Calculations on Ca24 Co5 O36 Ti1 (space group P-3) with r²SCAN+U yield a shear elastic modulus of 69 GPa and a modulus of elasticity in tension of 175 GPa.